First-principles data

Task: estimate the transition-state theory on rev-vdW-DF2//r²SCAN+rVV10 result for the reaction Ru(tmm)(CO)3 → Ru(tmm)(CO)2* + CO (Ru(tmm)(CO)3 = tricarbonyl(trimethylenemethane)ruthenium) at a full inhibitor layer of tris(dimethylamino)(methyl)silane (bound by SiMe(NMe2)3 + H* → SiC5H15N2* + C2H7N; 1.4 per nm²), less one molecule per cell, on amorphous SiO$_{2}$ with 4.1 OH per 100 Å² of surface (1.45 nm² slab cell, gas phase at 10 Pa) (remark: not checked against measurements; an unconfirmed saddle; one patch of a glass that a learned potential made; the slab has a lower form; with estimated vibrations).
Answer: log10(r$_{net}$ / s⁻¹) per site at 150 °C, competing reactions neglected -16.5, log10(r$_{net}$ / s⁻¹) per site at 250 °C, competing reactions neglected -13.7 and log10(r$_{net}$ / s⁻¹) per site at 350 °C, competing reactions neglected -11.7

Q: What does RPBE ΔSCF on r²SCAN+rVV10 geometries give for a C atom (bonded to H, N and C, and to Al and Ru of the surface) of intact adsorbed pyridine on pristine RuAl (110) facet (adsorption density 1.00 nm⁻²) (remark: its lab check passed, but had no case like this)?
A: The C 1s core-level binding energy relative to E$_{F}$ (calibrated against one experimental peak) is 284.99 eV.

Task: estimate the PBE0-D3(BJ)//ωB97X-D3(BJ) result for the gas-phase dissociative electron attachment e⁻ + GeMe2 → GeMe + CH3⁻ (remark: not checked against measurements; a structure keeps a stray imaginary mode).
Answer: thermochemical reaction threshold ΔE(0 K) 2.74 eV

Q: What does RPBE on r²SCAN+rVV10 geometries give for one Ru atom on free-standing monolayer GaSe with one Se vacancy in the upper face (remark: the same calculation in r2SCAN+rVV10 missed its lab check; the highest hop lies on one face, not in the crossing)?
A: The energy at the penetration transition state, referenced to the free atom is -1.11 eV and the energy difference between the penetration transition state and an adatom on the pristine sheet, positive if the transition state is higher is 0.01 eV.